When the reaction C-H* + RuO4 → C-(RuO4·H)* at a full inhibitor layer of butylphosphonic acid (bound by BuPO3H2 + OH* → PC4H10O3* + H2O; 0.7 per nm²) on methylated amorphous SiO2 (a model of SiOCH), with 2.8 Si-CH3 and 1.4 OH per nm² (1.45 nm² cell, gas at 10 Pa) is calculated with transition-state theory on rev-vdW-DF2//r2SCAN+rVV10 (remark: not checked against measurements; one patch of a glass that a learned potential made; the slab may have a lower form; with estimated vibrations), the log10 of the rate constant of the reaction from the adsorbed state in s⁻¹ (250 °C) is 1.6.
We ran transition-state theory on rev-vdW-DF2//r2SCAN+rVV10 on the reaction N-H* + Ru(EtCp)(dmpd) → N-Ru(EtCp)* + Hdmpd (Ru(EtCp)(dmpd) = (2,4-dimethylpentadienyl)(ethylcyclopentadienyl)ruthenium) at a full inhibitor layer of acetic acid (bound by AcOH + NH2* → C2H3O2* + NH3; 4.3 per nm²) on amorphous Si3N4 with 4.3 NH2 and 4.3 NH per nm² (1.16 nm² cell, gas at 10 Pa) (remark: not checked against measurements; its edge-sharing tetrahedra may be unusually reactive; one patch of a glass that a learned potential made; the slab has a lower form; with estimated vibrations) and found that its Arrhenius activation energy of desorption of the gaseous product (250 °C) is 0.81 eV and its log10 of the rate constant of desorption of the gaseous product in s⁻¹ (250 °C) is 12.2.
When decomposition of adsorbed CH3CH to adsorbed CH3 and adsorbed CH on the Mo(110) surface is calculated with optB88-vdW//rev-vdW-DF2 (remark: the same calculation in rev-vdW-DF2 missed its lab check), the activation barrier from the adsorbed reactant is 0.96 eV.
We ran PBE0-D3(BJ) on the gas-phase reaction SiH3(hmds) → SiH3 + hmds (hmds: bis(trimethylsilyl)amido) and found that its Si-N distance to the leaving ligand in the reactant is 1.730 Å, its total Wiberg-Mayer bond order to the leaving ligand is 0.88, its relaxed force constant of the bond that breaks is 393 N/m, its Bader charge on the leaving ligand in the reactant is -0.77 e and its electronic dissociation energy to unrelaxed fragments is 458 kJ/mol.